{"formula": "pair of neutral Be and Tl atoms in vacuum", "case": "lowest of the calculated electronic states", "xc": "scalar-relativistic r²SCAN", "energy of the second-lowest electron configuration found relative to the lowest at r = 2 Å [eV]": 0.33, "energy of the second-lowest electron configuration found relative to the lowest at r = 2.2 Å [eV]": 0.65, "energy of the second-lowest electron configuration found relative to the lowest at r = 2.4 Å [eV]": 0.37}
{"formula": "SiF2N(CH3)2* dissociation to N(CH3)2* + SiF2* on Si-terminated WSi2(112) (tetragonal phase)", "xc": "RPBE//rev-vdW-DF2", "activation energy from the adsorbed reactant [eV]": 0.53}
{"formula": "the gas-phase reaction Ru(EtCp)Me(CO)2 + SiH4 → Ru(EtCp)H(CO)2 + SiH3Me", "xc": "CCSD(T)//PBE0-D3(BJ)", "remark": "not checked against measurements", "heat of reaction at 298 K (ΔH, negative if exothermic) [kJ/mol]": -63.1}
{"formula": "a free-standing (-111) film of 5 cation layers cut from monoclinic (P21/c) HfO2", "case": "with 3 H2O taken up on each face per 44 Å² cell", "xc": "r²SCAN+rVV10", "remark": "not checked against measurements; sensitive to the arrangement of H; the k-mesh can miss a band edge", "electron affinity (EA) based on the bulk conduction band edge, averaged over the top and bottom surfaces [eV]": 1.53}
{"formula": "amorphous Ga2O3 (a-Ga2O3)", "case": "H atom (neighbours Ga at 1.62 Å (which has 4 O), Ga at 1.83 Å (4 O); nearest O at 2.58 and 2.58 Å) at an O vacancy holding two H (charge 0; as two H on metals; the missing O was bonded to 3 Ga; nearest metals Ga at 1.8 Å, Ga at 1.8 Å, Ga at 2.5 Å, Ga at 3.1 Å and Ga at 3.5 Å)", "xc": "r²SCAN", "remark": "such values missed their lab check, which had only other elements; a learned potential made the glass", "²H NMR quadrupolar coupling parameter C_Q [MHz]": 0.087, "EFG asymmetry parameter η": 0.14}
{"formula": "Ti", "sg": "P63/mmc", "case": "in tension along [2-1-10], other stresses relaxed", "xc": "r²SCAN", "remark": "in r2SCAN the structure is unstable, or nearly so, even before it's strained", "lateral strain normal to both the tensile axis and [0001] at 1% elongation [%]": -0.4, "lateral strain normal to both the tensile axis and [0001] at 2.5% elongation [%]": -0.9, "lateral strain normal to both the tensile axis and [0001] at 5% elongation [%]": -1.9, "lateral strain normal to both the tensile axis and [0001] at 6.2% elongation [%]": -2.4, "lateral strain normal to both the tensile axis and [0001] at 7.5% elongation [%]": -2.8}
{"formula": "a-SiCN:H (39 at.% H, Si36N22C28H54)", "case": "reaction Si-CH3 + H2O → Si-OH + CH4 of one molecule with one Si-CH3 bond, a single typical 1.87 Å bond between the attacked Si (bound to 2 N, 2 C) and the leaving C (bound to 3 H, 1 Si, angles to the bond 110°, 111°, 113°)", "xc": "transition-state theory on r²SCAN+rVV10", "remark": "not checked against measurements; the glass is a bond-switching model; no tunnelling or back reaction", "log10 prefactor (s⁻¹, incl. ZPE term, 25 °C)": 14.2, "log₁₀ of the elementary-step rate constant in s⁻¹ once the molecule has reached the bond, at 400 °C": -5.9, "log10 of the number of reactions per bond per second at 400 °C when equilibrated with the gas at 1 bar": -8.6, "log10 prefactor (s⁻¹, incl. ZPE term, 400 °C)": 13.0, "log₁₀ of the elementary-step rate constant in s⁻¹ once the molecule has reached the bond, at 900 °C": 1.8, "log10 of the number of reactions per bond per second at 900 °C when equilibrated with the gas at 1 bar": -2.6}
{"formula": "loss of one F atom from adsorbed MoOF3 to the Mo(110) surface, leaving MoOF2* and F*, at an oxygen precoverage of 10.7 atoms per nm²", "case": "slab cell with a surface area of 1.12 nm²", "xc": "rev-vdW-DF2", "remark": "this method missed its lab check on clean surfaces' barriers; the layer has a lower arrangement that the search missed; the layer rearranges into a higher form than its reference, and a lower one may exist; the clean surface was searched harder than the layer", "E_TS(covered) − E_TS(clean), both relative to the gas phase [eV]": 1.95}